Calculated properties

r²SCAN on r²SCAN+rVV10 geometries run on TiN(111) with a complete O monolayer at the would-be N positions and 1/3 ML of H bound to O, N atom (in C8H27HfN4; bonded to H, 2 C and Hf; donating an H bond to O; one of 3 alike) of reacted Hf(NMe2)4 (turned into C8H27HfN4 (with H3 from the slab, on O)), coverage = 0.62/nm2 (remark: an idealized termination; other products may be lower; the hole is probably overscreened in this small cell) finished: Bader charge of N (with the core hole, counting its charge) = -1.22 e, adsorbate's gain of Bader electrons with the core hole (which overstates the charge transfer) = 0.51
r²SCAN run on amorphous ternary oxide containing gallium and zinc in a mole ratio of 2 to 1, Ga atom (neighbours O at 1.82, 1.84 and 1.88 Å; H at 1.58 Å; nearest metal Zn at 2.90 Å; 1.58 Å from the defect) at an O vacancy with one H 4.1 Å away (charge -1; as H on metal; the missing O was bonded to 2 Ga and 1 Zn; the metals nearest to the vacant site are Zn at 1.3 Å, Ga at 1.4 Å, Ga at 2.5 Å, Ga at 3.3 Å and Ga at 3.7 Å) (remark: such values missed their lab check; a learned potential made the glass; metals trap two of the electrons; includes a lasting rearrangement of the glass) finished: quadrupole coupling C_Q of ⁷¹Ga = 10.5 MHz, field-gradient asymmetry η = 0.72
r²SCAN on HSE06 geometries run on gallium monophosphide (GaP), chromium on the gallium site, charge -2, spin 5/2, about Td symmetry, nucleus: P with 4 Ga at 2.35 to 2.37 Å, 5.97 Å from the atom with the most spin, mean of 12 alike finished: net spin on the atom (in its Voronoi cell) = 0.014 electrons
GGA-PBEsol run on Lu-doped polar orthorhombic HfO2 (Pca2₁) with Lu on 6.25% of cation sites and charge-compensating vacancies on 1.56% of O sites, -2% biaxially strained (111) film, disorder represented by a single Hf30Lu2O63 SQS, concerted polarization flip, polar and spacer layers exchanging roles (remark: not checked against measurements) finished: switching barrier = 57.8 meV per formula unit, energy of the reversed state relative to the start, with the dopants left in place = 16.5 meV per formula unit, spontaneous polarization (half the charge switched along c) = 54.2 μC/cm²
rev-vdW-DF2 run on SiH2Cl2* dissociating to SiH2Cl* + Cl* on Co/Si-terminated CoSi(100) at 2.6 acac/nm², 1.56 nm² cell, acac: acetylacetonate (remark: this method missed its lab check on clean surfaces' barriers; the barrier may be too low, as DFT didn't follow the whole path; it binds differently on the clean surface; the clean surface's cell may differ in width) finished: energy of the transition state less that on the clean surface, both relative to the gas = 1.67 eV
rev-vdW-DF2 run on amorphous SiO2 surface with 4.1 OH groups per nm², band of the wag of CH2 bonded to C and Si (mixed with the rock of CH3 bonded to C; one mode per cell) at the reacting site before the step O-H* + O-Si(nPr)Cl2* → (O)2Si(nPr)Cl* + HCl (earlier: Si(nPr)Cl3 binds at O-H and loses Cl as HCl), supercell cross-section 1.5 nm² (remark: not checked against measurements; one small patch, and a learned potential made the glass) finished: infrared intensity (per cell, field normal to the surface) = 0.8 km/mol
r²SCAN ΔSCF on r²SCAN+rVV10 geometries run on Si(100)-(2×1), with one F on each dimer atom, N atom (in H8NSi3; bonded to 3 Si) of reacted trisilylamine (split into FH8NSi3 (with F from the slab, with no bond to the surface) and H (on Si)), coverage 0.85 per nm² (remark: its lab check passed, but had no case like this; other products may be lower) finished: core-level N 1s binding energy (from the vacuum level of the adsorbate-free surface, calibrated to one measured line) = 403.69 eV
RPBE run on elemental ruthenium (Ru) (space group Fm-3m, no. 225), (111)[11-2] shear at a constant hydrostatic pressure of 8 GPa, other stress components relaxed, stress and strain relative to the hydrostatic state (remark: past the first instability in r2SCAN) finished: true shear stress (at 10.5% shear strain) = 15.1 GPa, true shear stress (at 14% shear strain) = 19.1 GPa, true shear stress (at 17.5% shear strain) = 21.8 GPa, true shear stress (at 21% shear strain) = 23.0 GPa, true shear stress (at 24.5% shear strain) = 22.2 GPa